| Crystal | Case | Theory | Remark | ⁶⁷Zn C_Q [MHz] | η (EFG) |
|---|---|---|---|---|---|
| low-density a-InGaZnO₄ model with ρ = 5.24 g·cm⁻³ | Zn atom (neighbours O at 1.92, 1.95 and 2.01 Å; H at 1.79 Å; nearest metal Zn at 2.80 Å; 1.79 Å from the defect) at an O vacancy holding one H (charge +1; as H on metal; the missing O was bonded to 1 In, 1 Ga and 1 Zn; nearest metals Zn at 1.8 Å, In at 2.0 Å, Ga at 2.8 Å, Zn at 3.0 Å and Zn at 3.3 Å) | HSE06 on r²SCAN geometries | such values missed their lab check; a learned potential made the glass; the structure isn't a minimum in HSE06 | 17.6 | 0.60 |